Simulation summary

Q: What does r²SCAN+rVV10 give for monoclinic TlCs₂Ge₂I₇ in No. 12?
A: The field gradient Vzz (Cs) is -1.24 ×10²¹ V/m², the field gradient's asymmetry (Cs) is 0.24, the quadrupole coupling size (Cs) is 0.103 MHz, the highest NQR line (Cs) is 0.022 MHz, the field gradient Vzz (Tl) is -0.33 ×10²¹ V/m² and the field gradient's asymmetry (Tl) is 0.57.